{"compound": "Ta₅FeRu₆", "space_group": "Immm", "method": "DFT-r2SCAN", "mean Bader charge on tantalum atoms [e]": 1.30, "mean Bader charge on iron atoms [e]": 0.24, "mean Bader charge on ruthenium atoms [e]": -1.12}
{"compound": "CuZnIrO₄", "space_group": "Imma", "method": "r²SCAN+U", "mean Bader charge on copper atoms [e]": 1.19, "mean Bader charge on zinc atoms [e]": 1.34, "mean Bader charge on iridium atoms [e]": 1.76, "mean Bader charge on oxygen atoms [e]": -1.07}
{"compound": "RbKAgBr₃", "space_group": "P2₁/m", "method": "r²SCAN+rVV10", "mean Bader charge on rubidium atoms [e]": 0.85, "mean Bader charge on potassium atoms [e]": 0.83, "mean Bader charge on silver atoms [e]": 0.42, "mean Bader charge on bromine atoms [e]": -0.70}
{"compound": "Na₃CuO₂", "space_group": "Ibam", "method": "DFT-r2SCAN", "mean Bader charge on sodium atoms [e]": 0.83, "mean Bader charge on copper atoms [e]": 0.36, "mean Bader charge on oxygen atoms [e]": -1.43}
{"compound": "CaIr3Si2", "space_group": "Imma", "method": "DFT-r2SCAN", "mean Bader charge on calcium atoms [e]": 1.45, "mean Bader charge on iridium atoms [e]": -1.26, "mean Bader charge on silicon atoms [e]": 1.17}
{"compound": "La2Pd4InP3", "space_group": "P-4m2", "method": "DFT-r2SCAN", "mean Bader charge on lanthanum atoms [e]": 1.63, "mean Bader charge on palladium atoms [e]": -0.46, "mean Bader charge on indium atoms [e]": 0.51, "mean Bader charge on phosphorus atoms [e]": -0.64}
{"compound": "Na2SO3", "space_group": "P-3", "method": "DFT-r2SCAN", "mean Bader charge on sodium atoms [e]": 0.89, "mean Bader charge on sulfur atoms [e]": 2.58, "mean Bader charge on oxygen atoms [e]": -1.45}
{"compound": "NiAu₂F₈", "space_group": "C2", "method": "r²SCAN+U+rVV10", "mean Bader charge on nickel atoms [e]": 1.55, "mean Bader charge on gold atoms [e]": 1.59, "mean Bader charge on fluorine atoms [e]": -0.59}
{"compound": "MgGaSnS₄", "space_group": "Imma", "method": "DFT-r2SCAN", "mean Bader charge on magnesium atoms [e]": 1.70, "mean Bader charge on gallium atoms [e]": 1.32, "mean Bader charge on tin atoms [e]": 1.40, "mean Bader charge on sulfur atoms [e]": -1.11}
{"compound": "Nd2AlGe6", "space_group": "C2/m", "method": "DFT-r2SCAN", "mean Bader charge on neodymium atoms [e]": 1.46, "mean Bader charge on aluminum atoms [e]": 1.64, "mean Bader charge on germanium atoms [e]": -0.76}
{"compound": "K₃Tl₂O₄", "space_group": "C2/c", "method": "DFT-r2SCAN", "mean Bader charge on potassium atoms [e]": 0.82, "mean Bader charge on thallium atoms [e]": 1.13, "mean Bader charge on oxygen atoms [e]": -1.18}
{"compound": "CaAgRuF6", "space_group": "P42nm", "method": "DFT-r2SCAN", "mean Bader charge on silver atoms [e]": 0.81, "mean Bader charge on calcium atoms [e]": 1.71, "mean Bader charge on ruthenium atoms [e]": 1.82, "mean Bader charge on fluorine atoms [e]": -0.72}
{"compound": "CaLaIn", "space_group": "P3m1", "method": "DFT-r2SCAN", "mean Bader charge on calcium atoms [e]": 1.22, "mean Bader charge on lanthanum atoms [e]": 1.02, "mean Bader charge on indium atoms [e]": -2.25}
{"compound": "MgZnIn₂", "space_group": "P4/mmm", "method": "DFT-r2SCAN", "mean Bader charge on magnesium atoms [e]": 1.52, "mean Bader charge on zinc atoms [e]": -0.41, "mean Bader charge on indium atoms [e]": -0.56}
{"compound": "VNi₄Al₃", "space_group": "P4/mmm", "method": "DFT-r2SCAN", "mean Bader charge on vanadium atoms [e]": 1.08, "mean Bader charge on nickel atoms [e]": -1.60, "mean Bader charge on aluminum atoms [e]": 1.77}
{"compound": "MnFeTi(PO₄)₃", "space_group": "R3c", "method": "r²SCAN+U", "mean Bader charge on manganese atoms [e]": 1.64, "mean Bader charge on iron atoms [e]": 2.07, "mean Bader charge on titanium atoms [e]": 2.49, "mean Bader charge on phosphorus atoms [e]": 3.91, "mean Bader charge on oxygen atoms [e]": -1.49}
{"compound": "Hf3Ir2Au3", "space_group": "P-62m", "method": "DFT-r2SCAN", "mean Bader charge on hafnium atoms [e]": 1.84, "mean Bader charge on iridium atoms [e]": -1.60, "mean Bader charge on gold atoms [e]": -0.78}
{"compound": "AgSb₂", "space_group": "P2₁/c", "method": "r²SCAN+rVV10", "mean Bader charge on silver atoms [e]": -0.03, "mean Bader charge on antimony atoms [e]": 0.02}
{"compound": "Ba₄GaBr₃", "space_group": "P2/c", "method": "r²SCAN+rVV10", "mean Bader charge on barium atoms [e]": 1.22, "mean Bader charge on gallium atoms [e]": -2.05, "mean Bader charge on bromine atoms [e]": -0.94}
{"compound": "BaGd₂Te₄", "space_group": "Pnma", "method": "r²SCAN+rVV10", "mean Bader charge on barium atoms [e]": 1.42, "mean Bader charge on gadolinium atoms [e]": 1.77, "mean Bader charge on tellurium atoms [e]": -1.24}
{"compound": "Ba₂SrPt₂", "space_group": "P4/mbm", "method": "DFT-r2SCAN", "mean Bader charge on barium atoms [e]": 1.14, "mean Bader charge on strontium atoms [e]": 0.90, "mean Bader charge on platinum atoms [e]": -1.59}
{"compound": "CsAcZnSe3", "space_group": "Cmcm", "method": "r²SCAN+rVV10", "mean Bader charge on cesium atoms [e]": 0.81, "mean Bader charge on zinc atoms [e]": 0.72, "mean Bader charge on actinium atoms [e]": 2.00, "mean Bader charge on selenium atoms [e]": -1.18}
{"compound": "Zr₄CoAu", "space_group": "P4/mcc", "method": "DFT-r2SCAN", "mean Bader charge on zirconium atoms [e]": 0.87, "mean Bader charge on cobalt atoms [e]": -1.90, "mean Bader charge on gold atoms [e]": -1.59}
{"compound": "PdPt7Bi2Sb2", "space_group": "I4/mmm", "method": "DFT-r2SCAN", "mean Bader charge on palladium atoms [e]": 0.18, "mean Bader charge on platinum atoms [e]": -0.46, "mean Bader charge on bismuth atoms [e]": 0.68, "mean Bader charge on antimony atoms [e]": 0.82}